Calculated properties

## TiAuB (space group Cmcm)
GGA-PBEsol results
remark: without LO-TO splitting
highest Γ-point phonon frequency: 838 cm⁻¹

## tetragonal LiIn$_{2}$SbTe$_{2}$ (space group No. 119), under biaxial strain of +1.5% in the (110) plane
HSE results
remark: without LO-TO splitting
highest Γ-point phonon frequency: 297 cm⁻¹

## tetragonal Ag$_{2}$MgSiO$_{4}$ (space group No. 121)
r²SCAN results
remark: without LO-TO splitting
highest Γ-point phonon frequency: 873 cm⁻¹

## cubic TiRuPtAl (space group No. 216)
LDA results
remark: without LO-TO splitting
highest Γ-point phonon frequency: 309 cm⁻¹

## Si3CGe2 (space group I-4m2), -3.6% uniaxial strain along [110], other dimensions held
GFN1-xTB (tight binding) results
remark: without LO-TO splitting
highest Γ-point phonon frequency: 483 cm⁻¹

## InGa3Te3S (space group P3m1), -1% biaxial strain in the (0001) plane
r2SCAN+D3(BJ) results
remark: without LO-TO splitting
highest Γ-point phonon frequency: 294 cm⁻¹

## trigonal TaMo$_{3}$CN$_{3}$ (space group No. 156)
GGA-PBEsol results
remark: without LO-TO splitting
highest Γ-point phonon frequency: 762 cm⁻¹

## tetragonal magnesium acetylide (space group No. 136), under biaxial strain of -0.5% in the (001) plane
LDA results
remark: without LO-TO splitting
highest Γ-point phonon frequency: 1989 cm⁻¹

## monoclinic ordered Sn$_{0.5}$Ge$_{0.25}$Si$_{0.25}$ (space group No. 5), under uniaxial strain of +1.2% in the [100] direction
PET-OMat-S (machine-learned potential) results
remark: without LO-TO splitting
highest Γ-point phonon frequency: 406 cm⁻¹

## Zr2Ru3PdSi3 (space group Amm2)
GGA-PBEsol results
remark: without LO-TO splitting
highest Γ-point phonon frequency: 407 cm⁻¹

## cubic zinc silicate (space group No. 227)
AM05 results
remark: without LO-TO splitting
highest Γ-point phonon frequency: 791 cm⁻¹

## tetragonal oxygen difluoride (space group No. 141), at 2 GPa
r2SCAN+D3(BJ) results
remark: without LO-TO splitting
highest Γ-point phonon frequency: 1019 cm⁻¹